Simulation summary

Task: estimate the r2SCAN molecular dynamics result for the recoil ejection of S from the surface of reconstructed bare monoclinic HfO2(001) with O then replaced by S at 11.4 per nm² (outward normal impulse on the sulfur atom, bound to the surface via 6 hafnium neighbors and recessed 1.84 Å from the highest atom, recoil energy 10.09 eV, one trajectory in a 1.06 nm² cell at 0 K).
Answer: rise in potential energy 72.79 fs into the simulation 7.65 eV, rise in potential energy 96.79 fs into the simulation 7.79 eV, rise in potential energy 129.79 fs into the simulation 7.81 eV and rise in potential energy 171.79 fs into the simulation 8.01 eV

Task: estimate the r2SCAN molecular dynamics result for the recoil ejection of H from the surface of Si(110), with one H on each top Si atom (kick 25° from the outward normal at a random open azimuth to the H atom, which has 1 H-Si bond to the surface and is outermost, 1.25 nm² cell at 0 K, one trajectory after a recoil of 3.763 eV).
Answer: rise in potential energy 2.47 fs into the simulation 1.08 eV, rise in potential energy 5.16 fs into the simulation 2.30 eV, rise in potential energy 10.52 fs into the simulation 3.10 eV, rise in potential energy 21.75 fs into the simulation 3.44 eV and rise in potential energy 46.34 fs into the simulation 3.52 eV